| Crystal | Case | Theory | Remark | E$_{t}$ − E$_{v}$ (+1/0), a-ZrO$_{2}$ [eV] |
|---|---|---|---|---|
| an O vacancy with added Cl near the interface of amorphous ZrO2 on amorphous Al2O3 | 0.1 Å into the amorphous Al2O3 from interface 1 | r2SCAN | one site in one model; the glass itself may hold the carrier; the same calculation in HSE06 missed its lab check | 3.78 |